Simulation summary

reaction Rh(acac)(CO)2* → Rh(CH3C(O)CHC(CH2)O)(CO)2* + H* on Rh(211) precovered with 1.7 acac per nm², 1.78 nm² cell, acac: acetylacetonate by optB88-vdW//rev-vdW-DF2 (remark: the same calculation in rev-vdW-DF2 missed its lab check on clean surfaces' barriers) => transition-state energy relative to the adsorbed reactant 1.23 eV
reaction Ir(C2H4)2(acac)* → Ir(CH3C(O)CC(CH3)O)(C2H4)2* + H* on Ir(211) precovered with 4.4 Al per nm², 1.82 nm² cell, acac: acetylacetonate by r²SCAN+rVV10//rev-vdW-DF2 (remark: the same calculation in rev-vdW-DF2 missed its lab check on clean surfaces' barriers; an adsorbed state may be short-lived; the barrier may be far too high, as the path may not begin at the reactant's lowest pose) => transition-state energy relative to the adsorbed reactant 0.68 eV
the reaction Ru(C6H6)(chd)* → Ru(chd)* + C6H6* on Al-terminated RuAl(100) precovered with 4.3 C2H5 per nm², 1.61 nm² cell, chd: 1,3-cyclohexadiene by optB88-vdW//rev-vdW-DF2 (remark: the same calculation in rev-vdW-DF2 missed its lab check on clean surfaces' barriers; the barrier may be too high, as the path starts above the reactants' lowest state; the saddle has no imaginary mode on a rigid slab) => transition-state energy relative to the adsorbed reactant 1.84 eV, TS energy vs. gas-phase reactant 1.10 eV
decomposition of *(CH3)2NNH2 to *N(CH3)2 and *NH2 on NH-modified Ru(0001) (NH coverage 9.8 nm⁻²), lateral cell area: 1.02 nm² by optB88-vdW//rev-vdW-DF2 (remark: the same calculation in rev-vdW-DF2 missed its lab check on clean surfaces' barriers; the layer rearranges into a higher form than its reference, and a lower one may exist) => transition-state energy relative to the adsorbed reactant 0.69 eV
reaction Al(N(CH3)2)(Cp)* → Al(N(CH3)2)* + (Cp)* on Al-terminated NiAl(100) by rev-vdW-DF2 (remark: this method missed its lab check; an adsorbate's ring lies on the surface, and has nearly left its metal; the saddle is mainly another motion than the bond's breaking) => transition-state energy relative to the adsorbed reactant 1.05 eV
the reaction HCOOH* → CHOH* + O* on Mo(110) precovered with 5.3 I per nm², 1.12 nm² cell by r²SCAN+rVV10//rev-vdW-DF2 (remark: the same calculation in rev-vdW-DF2 missed its lab check on clean surfaces' barriers) => transition-state energy relative to the adsorbed reactant 0.17 eV, Ea of the reverse step, with the products adsorbed apart as the reference 1.23 eV, change in transition-state energy from the clean surface, with both energies relative to the gas 0.62 eV
the reaction cyclo[C(CH2CH3)(SiI3)CHCHCHCH]* → cyclo[C(CH2CH3)(SiI2)CHCHCHCH]* + I* on Co/Si-terminated CoSi2(110) by r²SCAN+rVV10//rev-vdW-DF2 (remark: the same calculation in rev-vdW-DF2 missed its lab check; further bonds break past the saddle) => transition-state energy relative to the adsorbed reactant 0.27 eV, TS energy vs. gas-phase reactant -1.04 eV
SiHCl3* dissociating to SiHCl2* + Cl* on Ni/Si-terminated NiSi(111) at 1.9 Me-amd/nm², 1.54 nm² cell, Me-amd: N,N'-dimethylacetamidinate by optB88-vdW//rev-vdW-DF2 (remark: the same calculation in rev-vdW-DF2 missed its lab check on clean surfaces' barriers; the layer rearranges into a higher form than its reference, and a lower one may exist; the search may have missed a lower arrangement of the layer; the path may rise further; only an estimate, as no saddle converged) => transition-state energy relative to the adsorbed reactant 0.86 eV, Ea of the reverse step, with the products adsorbed apart as the reference 1.98 eV, TS energy vs. gas-phase reactant 0.08 eV